Calculated properties

| compound | theory | remark | inter-sample standard deviation of the long-range activation barrier for migration from the deepest site, charge state +1 [eV] |
|---|---|---|---|
| H_i in a-In-Ga-Zn-O (In:Ga:Zn = 2:1:1) | HSE06 | a learned potential made the glass; the activation energy is too high, to judge by measurements | 0.18 |